DFT results

According to DFT-PBEsol, TaIrSn in F-43m has a volume of 19.5 Å³/atom.